HSE06-D3(BJ)//r2SCAN+rVV10 gives (1,3-cyclohexadiene)(p-cymene)ruthenium adsorbed on a full inhibitor layer of (dimethylamino)trimethylsilane (bound by SiMe3(NMe2) + H* → SiC3H9* + C2H7N; 0.7 per nm²) on methylated a-SiO₂ representing SiOCH, with surface densities of 2.8 nm⁻² for Si-CH₃ and 1.4 nm⁻² for OH (1.45 nm² periodic slab model) (remark: not checked against measurements; one patch of a glass that a learned potential made; the slab may have a lower form) a molecular adsorption energy (negative if bound) of -0.90 eV. rev-vdW-DF2//r2SCAN+rVV10 predicts that MoOF4 adsorbed on a full inhibitor layer of acetylacetone (enol) (bound by Hacac → C5H7O2* + ½ H2; 2.7 per nm²), less one molecule per cell, on W(110) (clean surface) (1.48 nm² periodic slab model) (remark: not checked against measurements; its electronic state is in doubt) has a molecular adsorption energy (negative if bound) of -3.96 eV. rev-vdW-DF2//r2SCAN+rVV10 gives MoO2Cl2 adsorbed on a full inhibitor layer of ethanol (bound by EtOH → C2H5O* + ½ H2; 5.9 per nm²), less one molecule per cell, on Mo(110) (clean surface) (1.54 nm² periodic slab model) (remark: not checked against measurements; the reference layer relaxed to a lower form) a molecular adsorption energy (negative if bound) of -3.81 eV. optB88-vdW//r2SCAN+rVV10 predicts that HfI4 adsorbed on a full inhibitor layer of trimethoxy(propyl)silane (bound by Si(nPr)(OMe)3 → SiC6H15O3* + ½ H2; 1.9 per nm²), less one molecule per cell, on Ru(0001) (clean surface) (1.57 nm² periodic slab model) (remark: not checked against measurements) has a molecular adsorption energy (negative if bound) of -4.46 eV. optB88-vdW//r2SCAN+rVV10 predicts that tricarbonyl(trimethylenemethane)ruthenium adsorbed on a full inhibitor layer of benzenethiol (bound by PhSH → C6H5S* + ½ H2; 2.8 per nm²), less one molecule per cell, on clean TiN(100) (1.78 nm² periodic slab model) (remark: not checked against measurements; its electronic state is in doubt) has a molecular adsorption energy (negative if bound) of -1.14 eV. optB88-vdW//r2SCAN+rVV10 gives (cyclopentadienyl)tris(dimethylamido)hafnium adsorbed on amorphous Si3N4 with 4.3 F and 4.3 NH per nm² (1.16 nm² cell) (remark: not checked against measurements; one patch of a glass that a learned potential made; the adsorbed molecule has a nearly broken bond; the slab has a lower form) a molecular adsorption energy (negative if bound) of -1.23 eV. optB88-vdW//r2SCAN+rVV10 gives H2 adsorbed on a full inhibitor layer of chlorotrimethylsilane (bound by SiMe3Cl + H* → SiC3H9* + HCl; 2.7 per nm²) on a-Al₂O₃ (7.2 OH/nm²) (1.11 nm² periodic slab model) (remark: r2SCAN+rVV10 missed its lab check on layers' densities and losses; one patch of a glass that a learned potential made; the slab has a lower form) a molecular adsorption energy (negative if bound) of -0.10 eV. optB88-vdW//r2SCAN+rVV10 predicts that methanethiol adsorbed on Cu(111) (clean surface) (0.88 nm² periodic slab model) (remark: not checked against measurements) has a molecular adsorption energy (negative if bound) of -0.71 eV. rev-vdW-DF2//r2SCAN+rVV10 predicts that benzenethiol adsorbed on a-HfO₂ (6.7 OH/nm²) (1.19 nm² periodic slab model) (remark: not checked against measurements; one patch of a glass that a learned potential made) has a molecular adsorption energy (negative if bound) of -0.89 eV. r2SCAN+rVV10 gives HfCl4 adsorbed on a full inhibitor layer of aniline (bound by aniline + OH* → C6H6N* + H2O; 2.7 per nm²), less one molecule per cell, on native oxide of molybdenum, modeled as amorphous MoO₃ with 4.1 OH per nm² (1.46 nm² periodic slab model) (remark: not checked against measurements; one patch of a glass that a learned potential made) a molecular adsorption energy (negative if bound) of -1.37 eV. optB88-vdW//r2SCAN+rVV10 predicts that tricarbonyl(trimethylenemethane)ruthenium adsorbed on Cu₂O(100) with bridging OH at an areal density of 5.6/nm², standing in for copper's native oxide (1.43 nm² periodic slab model) (remark: not checked against measurements) has a molecular adsorption energy (negative if bound) of -0.74 eV. HSE06-D3(BJ)//r2SCAN+rVV10 gives aniline adsorbed on (0001)-oriented hexagonal La₂O₃ with a hydroxyl-terminated surface carrying 10.0 OH sites per nm² (1.20 nm² periodic slab model) (remark: not checked against measurements; includes a rearrangement of the surface; the slab has a lower form; the surface has many forms, and lower ones may exist) a molecular adsorption energy (negative if bound) of -1.30 eV.